Computed values

A slab model of the (010) surface of FeNiB₂ (slab thickness of about 9 Å, indexed in the ordered cell, Fe atoms nearest the surface replaced with Mn) was studied in GGA-PBE, where its density of states within about 0.2 eV of the Fermi energy equals 0.439 states/eV per atom, its spin polarisation near the Fermi level equals -14.73 % and its largest single-site spin moment (m_max) equals 2.050 μB.
WSiC2 (P3m1) was studied in GGA-PBE, where its density of states within about 0.2 eV of the Fermi energy equals 0.380 states/eV per atom.